First-principles data

ordered FeCo2Al0.5Ga0.5C (I4/mmm) by r²SCAN+rVV10 (remark: doubtful: the cell and its end members may not have kept one structure) => enthalpy of mixing ΔH_mix from the P4/mmm end members FeCo2AlC and FeCo2GaC 1.314 meV atom⁻¹